DFT results

With LDA, we obtain for monoclinic Ga4Al4N7As (No. 8) a density of electronic states g(E) within roughly 0.4 eV on either side of the Fermi level of 0.039 states/eV per atom.
Calculations on zirconium substituting for titanium in tetragonal TiNi2ZnAl4 (No. 139) (1 of 4 replaced) with PBEsol (remark: doubtful: it relaxed to a cell whose proportions differ from the given one's by over 8%) yield a density of electronic states g(E) within roughly 0.4 eV on either side of the Fermi level of 0.420 states/eV per atom.
Calculations on iodine substituting for tellurium in tetragonal Nb2Te (No. 129) (1 of 8 replaced) with LDA yield a density of electronic states g(E) within roughly 0.4 eV on either side of the Fermi level of 0.713 states/eV per atom.
Calculations on GaBPSb (Cm) with WC yield a density of electronic states g(E) within roughly 0.4 eV on either side of the Fermi level of 0.070 states/eV per atom.
With r2SCAN, we obtain for neutral interstitial oxygen in triclinic MgNiZn11 (No. 2) (26 atoms/cell) a density of electronic states g(E) within roughly 0.4 eV on either side of the Fermi level of 0.271 states/eV per atom.
Calculations on neutral interstitial nitrogen in calcite-type TiBO3 (40 atoms/cell) with r2SCAN yield a density of electronic states g(E) within roughly 0.4 eV on either side of the Fermi level of 0.232 states/eV per atom, a spin polarization P close to the Fermi level of 96.96 %, a net spin magnetic moment per cell of 5 Bohr magnetons and a largest on-site spin moment of 0.726 Bohr magnetons.
Calculations on tetragonal Ca2InBiN (No. 123) with LDA yield a density of electronic states g(E) within roughly 0.4 eV on either side of the Fermi level of 0.214 states/eV per atom.
With HSE06, we obtain for aluminum substituting for boron in cubic YB6 (No. 221) (1 of 24 replaced) a density of electronic states g(E) within roughly 0.4 eV on either side of the Fermi level of 0.119 states/eV per atom.
With r2SCAN, we obtain for a neutral native iridium interstitial in cubic IrIn2 (No. 225) (24 atoms/cell) a density of electronic states g(E) within roughly 0.4 eV on either side of the Fermi level of 0.410 states/eV per atom.
With SOGGA11, we obtain for a neutral nitrogen monovacancy (next to 3 Sc and 3 Ti) in rhombohedral Sc3Ti5N8 (No. 166) (32 atoms/cell) a density of electronic states g(E) within roughly 0.4 eV on either side of the Fermi level of 0.371 states/eV per atom.
Calculations on tetragonal Y2RuPt3Ga4 (No. 115) with EV93 yield a density of electronic states g(E) within roughly 0.4 eV on either side of the Fermi level of 0.512 states/eV per atom.
With r2SCAN+SOC, we obtain for monoclinic Hf3Ru4In (No. 12) a density of electronic states g(E) within roughly 0.4 eV on either side of the Fermi level of 0.466 states/eV per atom.
With PBEsol, we obtain for hexagonal Zr4InGeN2 (No. 187) a density of electronic states g(E) within roughly 0.4 eV on either side of the Fermi level of 0.431 states/eV per atom.
With r2SCAN+SOC, we obtain for a neutral Ir vacancy (next to 12 Ir) in NbIr7 (Fm-3m) (32-atom cell) a density of electronic states g(E) within roughly 0.4 eV on either side of the Fermi level of 0.741 states/eV per atom.
Calculations on a neutral C interstitial in Hf4BC3 (Pm-3m) (32-atom cell) with rSCAN yield a density of electronic states g(E) within roughly 0.4 eV on either side of the Fermi level of 0.185 states/eV per atom.
Calculations on In3NSb2 (I-4m2) with HISS yield a density of electronic states g(E) within roughly 0.4 eV on either side of the Fermi level of 0.100 states/eV per atom.